First-principles data

According to r2SCAN+rVV10, AgK<sub>4</sub>At<sub>3</sub> [Cmmm, #65] has an effective mass of electrons of 0.53 m_0. At the r2SCAN+rVV10 level, RbTmTe4 [P4/nbm] shows an effective hole mass parallel to the ab plane of 0.25 m_0 and a hole eff. mass (c direction) of 44 m_0. At the r2SCAN level, Gd3Rh2Ag [P4/mmm] shows a nearest-neighbour bond length d(Gd–Rh) of 2.96 Å and a nearest-neighbour bond length d(Gd–Ag) of 3.18 Å. At the r2SCAN+U level, MnTiB<sub>2</sub>O<sub>6</sub> [R-3, #148] shows an electric field gradient V<sub>zz</sub> at Mn of -1.57 ×10²¹ V/m², an electric field gradient asymmetry η at the manganese nucleus of 0.00, a magnitude of e²qQ/h at the Mn site of 12.6 MHz, a frequency of the uppermost Mn NQR line of 3.77 MHz, an electric field gradient V<sub>zz</sub> at Ti of -1.28 ×10²¹ V/m² and an electric field gradient asymmetry η at the titanium nucleus of 0.00.